Computed values

When a neutral N vacancy (next to 3 In and 3 Sc) in YSc2In2N5 (Cm) (30-atom cell, from the pure elements) is calculated with PBEsol, the formation enthalpy is 2.3 eV.
When a neutral O monovacancy (V$_{O}$) (site 2 of 4) in Lu1 O8 Sc1 Ta2 (#5) (pure-element reservoirs, 24-atom supercell) is calculated with SevenNet-l3i5 (machine-learned potential), the formation enthalpy is 6.2 eV.
When a neutral Se vacancy in a sheet of TiSSe (36-atom cell, from the pure elements) is calculated with PET-OMat-S (machine-learned potential), the formation enthalpy is 1.2 eV.
When a neutral Ni monovacancy (V$_{Ni}$) in Mo1 Ni1 Si1 (#216) (pure-element reservoirs, 24-atom supercell) is calculated with PBEsol, the formation enthalpy is -1.5 eV.
We ran PBE on a neutral Pd antisite on the Ni site (Pd$_{Ni}$) (next to 4 Ni and 8 Pd) in Ni3 Pd2 (#139) (25-atom simulation cell, Pd-rich chemical potentials) and found that its formation enthalpy is 0.1 eV.
When a neutral Al antisite on the In site (Al$_{In}$) (site 1 of 3) in ordered In$_{0.5}$Al$_{0.5}$Sb (#156) (pure-element reservoirs, 36-atom supercell) is calculated with r2SCAN (remark: doubtful: it includes the strain energy of another functional's geometry), the formation enthalpy is -0.1 eV.
When a neutral Au monovacancy (V$_{Au}$) in Au2 Ga2 In1 (#194) (pure-element reservoirs, 30-atom supercell) is calculated with MACE-MPA-0 (machine-learned potential), the formation enthalpy is 1.2 eV.
We ran PBEsol on a neutral C monovacancy (V$_{C}$) (next to 4 Nb and 2 Ti) in C2 Nb1 Ti1 (#123) (pure-element reservoirs, 32-atom supercell) and found that its formation enthalpy is 0.4 eV.
We ran MACE-MPA-0 (machine-learned potential) on a neutral O interstitial in α-Ti (P63/mmc) (36-atom cell, from the pure elements) and found that its formation enthalpy is -5.8 eV.
When a neutral Si monovacancy (V$_{Si}$) in O1 Si1 Zr1 (#129) (pure-element reservoirs, 24-atom supercell) is calculated with optB88-vdW (remark: doubtful: it includes the strain energy of another functional's geometry), the formation enthalpy is 0.6 eV.
We ran PET-OMat-S (machine-learned potential) on a neutral Se interstitial in rock-salt PbSe (Fm-3m) (32-atom cell, Pb-rich) and found that its formation enthalpy is 3.0 eV.
When a neutral As antisite on the Tl site (As$_{Tl}$) in As1 I2 Sr2 Tl1 (#187) (biaxially strained by +0.75% in the (0001) plane (ordered-cell indices), supercell of 24 atoms, chemical potentials of the pure elements) is calculated with PBE, the formation enthalpy is 2.5 eV.
We ran PET-MAD-S 1.6 (machine-learned potential) on a neutral Hf vacancy (site 1 of 2) in Hf3Ti2N5 (R-3m) (40-atom cell, from the pure elements) and found that its formation enthalpy is 2.0 eV.
We ran rev-vdW-DF2 on a neutral Se vacancy (next to 3 W) in WTiSe4 (P-6m2) (24-atom cell, from the pure elements) and found that its formation enthalpy is 3.5 eV.
We ran WC on a neutral Mg monovacancy (V$_{Mg}$) in ordered Mg$_{0.5}$Zn$_{0.5}$O (#156) (in-plane strain: -1% biaxial, plane: (0001), cell size: 36 atoms, μ$_i$ = μ$_i$(pure element)) (remark: doubtful: it includes the strain energy of another functional's geometry) and found that its formation enthalpy is 8.8 eV.
When a neutral In monovacancy (V$_{In}$) (next to 1 In and 3 S) in a sheet of ordered InSe$_{0.5}$S$_{0.5}$ (pure-element reservoirs, 36-atom supercell) is calculated with PBE, the formation enthalpy is 3.2 eV.
We ran LAK on a neutral C monovacancy (V$_{C}$) (site 3 of 3) in moissanite-6H (SiC) (48-atom simulation cell, C-rich chemical potentials) (remark: doubtful: it includes the strain energy of another functional's geometry) and found that its formation enthalpy is 5.1 eV.
We ran PET-OMat-S+D3(BJ) (machine-learned potential) on a neutral Te antisite on the Se site (Te$_{Se}$) (next to 3 Mo) in ordered W$_{0.5}$Mo$_{0.5}$SeTe (#156) (pure-element reservoirs, 24-atom supercell) and found that its formation enthalpy is 0.6 eV.
We ran SevenNet-0 (machine-learned potential) on a neutral O monovacancy (V$_{O}$) (next to 2 Al and 1 Ta) in alumotantite (AlTaO$_4$) (pure-element reservoirs, 48-atom supercell) and found that its formation enthalpy is 5.1 eV.
When a neutral W-on-Mo antisite (site 1 of 3) in WMo3Se6Te2 (P3m1) (36-atom cell, from the pure elements) is calculated with PBE (remark: doubtful: it includes the strain energy of another functional's geometry), the formation enthalpy is 0.6 eV.
We ran PBEsol on a neutral O vacancy (4-fold site) in M'-YTaO4 (P2/c) (24-atom cell, from the pure elements) (remark: doubtful: it includes the strain energy of another functional's geometry) and found that its formation enthalpy is 6.2 eV.
We ran PBE on a neutral Y antisite on the Sc site (Y$_{Sc}$) (site 3 of 4) in In1 N8 Sc4 Y3 (#6) (pure-element reservoirs, 32-atom supercell) and found that its formation enthalpy is 0.4 eV.
When a neutral Ti monovacancy (V$_{Ti}$) in ordered Hf$_{0.5}$Ti$_{0.5}$N (#123) (pure-element reservoirs, 32-atom supercell) is calculated with PET-MAD-S 1.6 (machine-learned potential), the formation enthalpy is 2.2 eV.
We ran PBEsol on a neutral P-on-B antisite (site 4 of 4) in GaB4P5 (Cm) (30-atom cell, from the pure elements) and found that its formation enthalpy is 2.8 eV.